Computed values

Within HSE06+D3(BJ), PtTiS$_4$ (space group P-3m1) (at the lattice parameters of TiPtSe$_4$) is found to have a lowest optical phonon at the zone centre (negative if imaginary) of 30.09 cm⁻¹.
Within DFT-r2SCAN, ZnBe$_3$Se$_4$ (space group P-43m) is found to have a volume of 19 Å³ per atom.
Within DFT-r2SCAN, Al3GaSiO8 (space group Cm) is found to have a density of 4.001 g/cm³, a mean distance to the nearest neighbour of 1.767 Å, a lattice constant a of 11.95 Å, a lattice constant b of 2.880 Å, a lattice constant c of 9.108 Å and a β of the conventional cell of 125.7 °.
Within r2SCAN+rVV10, Sn$_3$HfO$_8$ (space group P-4m2) is found to have a computed smallest direct gap of 3.092 eV.
VPb2Br6 (space group C2/m) was studied in r2SCAN+rVV10, where its volume equals 29 Å³ per atom.
Within DFT-HSE06, MgZnSi (space group F-43m) (on the lattice of MgZnGa) is found to have a computed band gap of 0.0 eV.
Within DFT-PBEsol, D019 SnFe$_3$ (space group P6$_3$/mmc) (remark: without LO-TO splitting) is found to have a top optical phonon of 272 cm⁻¹.
Within DFT (LDA), Cd4ZnSe2Te3 (space group R3m) is found to have a volume of 30 Å³ per atom.